Formula; Method; Remark; Result
an O vacancy in amorphous In-Si-Zn oxide (In:Si:Zn = 3:1:2); HISS; "a learned potential made the glass; not checked against measurements; in r2SCAN it would probably ionise first at most sites; a larger cell would probably lower r2SCAN's barrier at most sites"; σ over sites of the lowest single-hop barrier for vacancy migration, charge 0 0.85 eV
one H sitting in an O vacancy of amorphous Sn-Zn oxide having Sn:Zn = 1:1; hybrid DFT (HSE06); "a learned potential made the glass; not checked against measurements; only 4 of 12 sites gave a value"; site-to-site standard deviation of the lowest H hopping barrier, metal-to-metal hops, q = +1 0.46 eV
chlorine-on-oxygen substitutional defect in amorphous indium-gallium-zinc oxide (In:Ga:Zn molar ratio of 4:2:3); DD-PBE0; "a learned potential made the glass; not checked against measurements; a lower hop is often missed; one hop doesn't show how mobile it is"; standard deviation across sites of the lowest single-hop activation energy of Cl, charge +1 0.52 eV
interstitial oxygen in amorphous indium zinc oxide (In:Zn = 1:1); DD-PBE0; "a learned potential made the glass; not checked against measurements; it may sooner change its charge at most sites; a lower hop is often missed; the sites that gave a value needn't be typical"; standard deviation over sites of the lowest single-hop barrier (charge -2, the spare oxide ion moves on) 0.25 eV
interstitial F in amorphous In-Ga-Zn oxide (In:Ga:Zn = 1:4:1); HISS; "a learned potential made the glass; not checked against measurements; a lower hop is often missed; one hop doesn't show how mobile it is"; standard deviation across sites of the lowest single-hop activation energy of F, charge -1 0.50 eV
substitutional H on an O site in amorphous In-Ga-Sn-Zn oxide, In:Ga:Sn:Zn = 2:1:1:2; DD-PBE0; "a learned potential made the glass; not checked against measurements; in r2SCAN it would probably ionise first at some sites"; standard deviation across sites of the minimum activation energy for a single hop of H from a metal to a hydroxyl, in the +1 charge state 0.31 eV
oxygen vacancy in amorphous gallium–tin–zinc oxide (Ga:Sn:Zn atomic ratio 1:2:4); DD-PBE0; "a learned potential made the glass; not checked against measurements; in r2SCAN it would probably ionise first at most sites; a larger cell would probably lower r2SCAN's barrier at most sites"; σ over sites of the lowest single-hop barrier for vacancy migration, charge 0 0.97 eV
one H sitting in an O vacancy of amorphous In-W oxide having In:W = 5:1; DFT (r2SCAN); "a learned potential made the glass; not checked against measurements; in r2SCAN it would probably ionise first at some sites"; "standard deviation across sites of the minimum activation energy for a single hop of H from a metal to a hydroxyl, in the +1 charge state 0.25 eV; site-to-site standard deviation of the lowest H hopping barrier, metal-to-metal hops, q = +1 0.68 eV"
oxygen interstitial in a-InGaZnO₄; HISS; "a learned potential made the glass; not checked against measurements; it may sooner change its charge at most sites; a lower hop is often missed"; standard deviation over sites of the lowest single-hop barrier (charge 0, the O-O bond passes to another pair of O) 0.24 eV
interstitial oxygen in amorphous gallium zinc oxide (Ga:Zn = 1:2); hybrid DFT (HSE06); "a learned potential made the glass; not checked against measurements; it may sooner change its charge at most sites; a lower hop is often missed"; standard deviation over sites of the lowest single-hop barrier (charge 0, the O-O bond passes to another pair of O) 0.35 eV
oxygen vacancy in amorphous Ga–Zn–O (Ga:Zn = 1:1); hybrid DFT (HSE06); "a learned potential made the glass; not checked against measurements"; σ over sites of the lowest single-hop barrier for vacancy migration, charge +2 0.43 eV
O_i defect in amorphous In-Ga-Zn oxide, cation ratio In:Ga:Zn = 1:1:4; DFT (r2SCAN); "a learned potential made the glass; not checked against measurements; it may sooner change its charge at most sites; a lower hop is often missed"; standard deviation over sites of the lowest single-hop barrier (charge 0, the O-O bond passes to another pair of O) 0.27 eV
fluorine-on-oxygen substitutional defect in amorphous indium-gallium-zinc oxide (In:Ga:Zn molar ratio of 2:1:1); hybrid DFT (HSE06); "a learned potential made the glass; not checked against measurements; a lower hop is often missed; one hop doesn't show how mobile it is"; standard deviation across sites of the lowest single-hop activation energy of F, charge +1 0.62 eV
single hydrogen atom at an oxygen vacancy site in amorphous In-Al-Zn oxide, cation ratio In:Al:Zn = 3:1:2; HSE06 (relaxed in HSE06); "a learned potential made the glass; not checked against measurements; in r2SCAN it would probably ionise first at some sites"; "site-to-site standard deviation of the lowest H hopping barrier, metal-to-metal hops, q = +1 0.58 eV; standard deviation across sites of the minimum activation energy for a single hop of H from a metal to a hydroxyl, in the +1 charge state 0.40 eV"
interstitial H in amorphous In-Hf oxide (In:Hf = 5:1); hybrid DFT (HSE06); "a learned potential made the glass; not checked against measurements; in r2SCAN it would probably ionise first at some sites"; site-to-site standard deviation of the lowest H hopping barrier, metal-to-metal hops, q = -1 0.36 eV
interstitial F in amorphous In-Ga-Zn oxide (In:Ga:Zn = 1:3:6); hybrid DFT (HSE06); "a learned potential made the glass; not checked against measurements; a lower hop is often missed; one hop doesn't show how mobile it is"; standard deviation across sites of the lowest single-hop activation energy of F, charge -1 0.46 eV
H_i defect in amorphous In-Ga-Sn oxide, cation ratio In:Ga:Sn = 1:1:1; hybrid DFT (HSE06); "a learned potential made the glass; not checked against measurements"; site-to-site standard deviation of the minimum single-hop proton migration barrier to another O, q = +1 0.31 eV
chlorine-on-oxygen substitutional defect in amorphous indium-gallium-zinc oxide (In:Ga:Zn molar ratio of 3:1:1); DFT (r2SCAN); "a learned potential made the glass; not checked against measurements; a lower hop is often missed; one hop doesn't show how mobile it is"; standard deviation across sites of the lowest single-hop activation energy of Cl, charge +1 0.90 eV
O_i defect in amorphous In-Ga-Zn oxide, cation ratio In:Ga:Zn = 1:1:2; DFT (r2SCAN); "a learned potential made the glass; not checked against measurements; it may sooner change its charge at most sites; a lower hop is often missed"; standard deviation over sites of the lowest single-hop barrier (charge 0, the O-O bond passes to another pair of O) 0.18 eV
an O vacancy holding one H in amorphous In-Sn-Zn oxide (In:Sn:Zn = 1:1:1); HISS; "a learned potential made the glass; not checked against measurements; in r2SCAN it would probably ionise first at some sites"; "standard deviation across sites of the minimum activation energy for a single hop of H from a metal to a hydroxyl, in the +1 charge state 0.33 eV; site-to-site standard deviation of the lowest H hopping barrier, metal-to-metal hops, q = +1 0.54 eV"
F_i defect in amorphous In-Ga-Zn oxide, cation ratio In:Ga:Zn = 3:2:1; hybrid DFT (HSE06); "a learned potential made the glass; not checked against measurements; a lower hop is often missed; one hop doesn't show how mobile it is"; standard deviation across sites of the lowest single-hop activation energy of F, charge -1 0.33 eV